K₂Pt [Fm-3m] / r2SCAN meta-GGA / ΔE_f: -0.03 eV per atom
InAl₃N₄ [R3m] / SCAN (remark: doubtful: it includes the strain energy of another functional's geometry) / ΔE_f: -1.19 eV per atom
Y₄PdAg₂Ga [R-3m] / r2SCAN+D3(BJ)+SOC (remark: doubtful: it includes the strain energy of another functional's geometry) / ΔE_f: -0.58 eV per atom
In₂TiF₆ [C2/m] / r2SCAN meta-GGA (remark: doubtful: it relaxed to a cell whose proportions differ from the given one's by over 8%) / ΔE_f: -2.90 eV per atom
La₈Sb₂Te₄SeS [C2/m] / PET-MAD-S 1.6 (machine-learned potential) / ΔE_f: -1.90 eV per atom
Cd₂Hg₂Zn₄Se₇S [Pm] / PET-OMAD-S (machine-learned potential) / ΔE_f: -0.52 eV per atom
Ni₂AuSn [I4/mmm] / PET-OMat-S (machine-learned potential) / ΔE_f: -0.11 eV per atom
Ru₄Rh [P-3m1] / MACE-MPA-0 (machine-learned potential) / ΔE_f: 0.00 eV per atom
InAl₄P₃As₂ [Imm2] / DFT-LDA (remark: doubtful: it includes the strain energy of another functional's geometry) / ΔE_f: -0.48 eV per atom
Ni₅Pd₃B₄ [Cm] / HSE06 hybrid DFT (remark: doubtful: it includes the strain energy of another functional's geometry) / ΔE_f: -0.17 eV per atom
YSc₆N₇ [Immm] / HSE06 hybrid DFT / ΔE_f: -2.03 eV per atom
CaAuInGa [C2/m] / BEEF-vdW (remark: doubtful: it includes the strain energy of another functional's geometry) / ΔE_f: -0.48 eV per atom
BaGaAl [P-6m2] / DFT (PBEsol) / ΔE_f: -0.35 eV per atom
YSc2N3 [P4/nmm] / HSE06 hybrid DFT / ΔE_f: -1.99 eV per atom
Pt₅Cu₃ [R-3m] / BEEF-vdW / ΔE_f: -0.14 eV per atom
NaLa₂TlSe₂S₂ [P2/m] / PET-OMat-S (machine-learned potential) / ΔE_f: -1.63 eV per atom
Fe₄PdPt₄ [I4/mmm] / r2SCAN meta-GGA (remark: doubtful: the cell's symmetry or starting geometry may have kept it from a lower structure) / ΔE_f: -0.22 eV per atom
SrCaPtLi [Cm] / HSE06 hybrid DFT / ΔE_f: -0.52 eV per atom
CuSbS2 [C2/c] / DFT (PBEsol) / ΔE_f: -0.16 eV per atom [experiment: CuSbS2 (Pnma): formation enthalpy -119 kJ/mol, or -0.308 eV/atom (298 K, EMF)]
NaAg₃ZrSeS₃ [R3m] / GAM / ΔE_f: -0.59 eV per atom
MgY2Rh3 [P-3m1] / DFT (PBEsol) / ΔE_f: -0.70 eV per atom
Fe₅Ga [Cmmm] / MACE-MPA-0 (machine-learned potential) / ΔE_f: -0.06 eV per atom
Sr₄Rh₂Au₂CN [I4/mmm] / PET-OMat-S (machine-learned potential) / ΔE_f: -0.55 eV per atom
Zn2WO4 [C2/c] / DFT (PBEsol) / ΔE_f: -1.62 eV per atom